DFT results

At the PET-MAD-S 1.6 (machine-learned potential) level, PtS₄Sn [Imma] shows a V/N of 22 Å³ per atom.
At the HSE level, Ga₂InP₃ [P3m1] (-1.6% (0001) biaxial strain) shows a theoretical band-gap energy of 1.9 eV.
According to SCAN+rVV10, AlAs₂B₄P₃ [R3m] (remark: doubtful: it includes the strain energy of another functional's geometry) has a formation energy of -0.2 eV atom⁻¹.
At the GGA-PBEsol level, I₃NaV [P6₃/mmc] (remark: not the ground state) shows a V/N of 35 Å³ per atom.
According to GGA-PBEsol, AsCa₄F₂P [Pmm2] has a formation energy of -2.2 eV atom⁻¹.
According to LDA, cinnabar-type HgSe [P3₂21] (+1.5% (11-20) biaxial strain) has an elastic strain energy of 2.570 meV per atom and an average in-plane normal stress (+ tensile, − compressive) of 1.108 GPa.
At the HSE06+BSE level, SnSi3O8 [Pmmm] (on the lattice of GeSi3O8) shows a refractive index n at 589 nm with electron-hole interaction of 1.845.
According to r²SCAN, Cd₂CuGaTe₄ [I-4] has a formation energy of -0.4 eV atom⁻¹.